DFT results

According to r2SCAN meta-GGA, Hf3Zr2Rh3 in Immm has a density of electronic states at εF of 0.57 per eV per atom.
At the r2SCAN meta-GGA level, AuPdNb in I4mm shows a density of electronic states at εF of 0.72 per eV per atom.
At the r2SCAN meta-GGA level, CuPd₃Ba₂Ge₄ in P-4m2 shows a density of electronic states at εF of 0.53 per eV per atom.
At the r2SCAN meta-GGA level, Al₂₃B₅₀ in P-1 shows a density of electronic states at εF of 0.090 per eV per atom.
According to r2SCAN meta-GGA, Ir₇Nb in Fm-3m has a density of electronic states at εF of 0.77 per eV per atom.
At the r2SCAN meta-GGA level, AuNb₄GeC₂ in P-6m2 shows a density of electronic states at εF of 0.62 per eV per atom.
According to r2SCAN meta-GGA, AlNbTa₆ in Cmmm has a density of electronic states at εF of 1.02 per eV per atom.
At the r2SCAN meta-GGA level, Pd₃RuSc₄ in P4/mmm shows a density of electronic states at εF of 0.46 per eV per atom.